[LAK ΔSCF on r²SCAN geometries] a-InGaZnO4 (cooling rate 3 K/ps), Ga atom (with a share of the trapped electrons; neighbours O at 1.88, 1.89 and 1.92 Å; nearest metal Ga at 2.60 Å; 1.68 Å from the defect) at an O vacancy holding one H (charge -1; as H on metal; the missing O was bonded to 1 In, 1 Ga and 2 Zn; nearest metals Ga at 1.2 Å, Ga at 1.7 Å, Ga at 2.8 Å, Zn at 3.0 Å and In at 3.3 Å) (remark: not checked against measurements; a learned potential made the glass; it may ionize in a larger cell; metals trap two of the electrons, and in HSE06 such forms are almost never as stable as charge +1; without the cell's charged background, about 0.2 eV higher per unit of positive charge): core-level Ga 2p binding-energy shift (relative to its element's mean in the defect-free film) = -1.01 eV